crystal & theory & depth of the first electron [eV] & correlation energy U [eV] \\
\hline
fourfold vacancy beside Ti and Sc in HfO2 at Δμ(O) = −2 eV & r²SCAN (Freysoldt) & 1.74 & 0.482 \\